With DFT-r2SCAN, we obtain for hafnium(III) fluoride (Pnma) a shear modulus G of 56 GPa and an E-modulus of 143 GPa.
Calculations on Na2ZnCoO4 (P2/c) with DFT-r2SCAN yield an E_form of -1.52 eV/atom.
Calculations on As3LiO8 (C2/m) with r2SCAN+rVV10 yield a theoretical energy band gap of 1.54 eV.
With r2SCAN+D4, we obtain for Bi4Sb2Te3 (P-3m1) a net spin moment of 0.00 μ_B/atom.
With DFT-r2SCAN, we obtain for Lu2Sn2O7 (Fd-3m) (remark: without LO-TO splitting) a highest-frequency Γ mode without LO–TO splitting of 762 1/cm.
With DFT-r2SCAN, we obtain for CaSn3Te4 (I-43m) a cell volume per atom of 32.7 Å^3/atom.
Calculations on cubic lanthanum aluminium oxide (Pm-3m) with DFT-r2SCAN yield an E_form of -3.61 eV/atom. As measured, La2Al2O6 (R-3c) has a formation enthalpy of -3588 kJ/mol, or -3.7185 eV/atom (298 K).
Calculations on LiO7V6 (C2/m) with DFT-r2SCAN yield a net spin moment of 0.00 μ_B/atom.
Calculations on the (100) surface of rock salt strontium monoxide with r2SCAN+rVV10 yield a valence band maximum below the vacuum level of 3.78 eV.
With DFT-r2SCAN, we obtain for the (0001) surface of AgC12Hf16S8 (R-3m) a surface energy σ of 0.24 J/m².
Calculations on the (0001) surface of CKO2Ti2 (P63/mmc) with DFT-r2SCAN yield an E_vac − EF of 2.65 eV.
With DD-RSH-CAM with spin-orbit coupling, we obtain for CaMg2Se3 (P-3m1) a theoretical energy band gap of 3.62 eV.